Calculated properties

Task: estimate the r²SCAN+SOC result for a platinum substitutional on aluminum in AlB2 in P6/mmm (1 of 24 replaced).
Answer: density of states N(E) averaged over approximately E_F ± 0.4 eV 0.131 states/eV per atom

Task: estimate the DFT (PBEsol) result for TiCoPtAl in I-4m2 (remark: doubtful: the average over energy may be far from the value at the Fermi level itself, and can even change the other way).
Answer: density of states N(E) averaged over approximately E_F ± 0.4 eV 0.624 states/eV per atom

Task: estimate the DFT (LDA) result for La3Te2S in P-3m1.
Answer: density of states N(E) averaged over approximately E_F ± 0.4 eV 0.683 states/eV per atom

Q: What does BEEF-vdW give for full-Heusler FeCo2Ga (remark: doubtful: the average over energy may be far from the value at the Fermi level itself, and can even change the other way)?
A: The density of states N(E) averaged over approximately E_F ± 0.4 eV is 0.420 states/eV per atom and the spin polarisation near the Fermi level is -1.75 %.

Q: What does TM give for Pd6NiAg in P4/mmm?
A: The density of states N(E) averaged over approximately E_F ± 0.4 eV is 1.208 states/eV per atom, the spin polarisation near the Fermi level is -33.16 % and the maximum site-projected spin moment is 0.988 μ_B.

Q: What does DFT (r2SCAN) give for Ta2W3Mo2 in C2/m?
A: The density of states N(E) averaged over approximately E_F ± 0.4 eV is 0.514 states/eV per atom.

Q: What does MS-PBEl give for Ti2Ir in I4/mmm?
A: The density of states N(E) averaged over approximately E_F ± 0.4 eV is 0.511 states/eV per atom.

Q: What does vdW-DF-C09 give for TaWS2Se2 in P3m1?
A: The density of states N(E) averaged over approximately E_F ± 0.4 eV is 0.363 states/eV per atom.

Task: estimate the rMS-RPBEl result for neutral antisite lanthanum on the barium sublattice in Ba2LaFe3O9 in P-3m1 (45-atom host supercell).
Answer: density of states N(E) averaged over approximately E_F ± 0.4 eV 0.293 states/eV per atom, spin polarisation near the Fermi level -28.44 %, net magnetic moment of the simulation cell (spin only) 34.97 μ_B and maximum site-projected spin moment 3.438 μ_B

Q: What does DFT (LDA) give for a neutral missing strontium atom in SrMg9Y2 in R-3m (48-atom host supercell)?
A: The density of states N(E) averaged over approximately E_F ± 0.4 eV is 0.876 states/eV per atom.

Q: What does hybrid DFT (HSE06) give for a platinum substitutional on nickel (next to 8 Ni and 4 Si) in VNi6Si in P4/mmm (dopant: Pt, 4.17%) (remark: doubtful: the average over energy may be far from the value at the Fermi level itself, and can even change the other way)?
A: The density of states N(E) averaged over approximately E_F ± 0.4 eV is 0.487 states/eV per atom.

Task: estimate the AM05 result for Ti8CuNi2Pt in I4/mmm.
Answer: density of states N(E) averaged over approximately E_F ± 0.4 eV 0.827 states/eV per atom

Task: estimate the DFT (PBEsol) result for a cesium substitutional on barium in Ba2IrO4 in I4/mmm (dopant: Cs, 10%).
Answer: density of states N(E) averaged over approximately E_F ± 0.4 eV 0.489 states/eV per atom

Task: estimate the DFT (LDA) result for a neutral missing aluminum atom (site 3 of 3) in Hf2CoAl8 in P4/mmm (33-atom host supercell).
Answer: density of states N(E) averaged over approximately E_F ± 0.4 eV 0.375 states/eV per atom

Task: estimate the hybrid DFT (HSE06) result for an indium substitutional on magnesium in MgRhSb in F-43m (1 of 8 replaced).
Answer: density of states N(E) averaged over approximately E_F ± 0.4 eV 0.468 states/eV per atom

Q: What does r²SCAN+SOC give for a tin substitutional on aluminum (site 1 of 3) in MgLa2Zn3Al4 in C222 (1 of 12 replaced)?
A: The density of states N(E) averaged over approximately E_F ± 0.4 eV is 0.308 states/eV per atom.